DFT results

According to r²SCAN+rVV10//rev-vdW-DF2, the reaction Ru(MeCp)2* → Ru(MeCp)* + (MeCp)* on Ru(0001) precovered with 7.5 CO per nm² (1.59 nm² of surface per periodic cell) (remark: the same calculation in rev-vdW-DF2 missed its lab check on clean surfaces' barriers; any barrier to entering the layer is left out) has a transition-state energy referenced to the vapour-phase reactant of -0.60 eV. At the r²SCAN+rVV10 level, the reaction Al-O + NH3 → Al-NH2 + H-O of one molecule with one Al-O bond in a-LaAlO3 (for cleavage of one typical Al–O bond of length 1.79 Å, Al center bound to 4 O, departing O bound to 2 Al and 1 La, angles at O of 93° and 126° to the bond) (remark: a learned potential made the glass; other bonds change too; the attacked bond doesn't fully break; includes a lasting rearrangement of the glass) shows a zero-point energy correction to the transition-state energy relative to the free gas and the empty glass of -0.03 eV and a change in zero-point energy on reaction (from the free molecule and the empty glass) of 0.05 eV.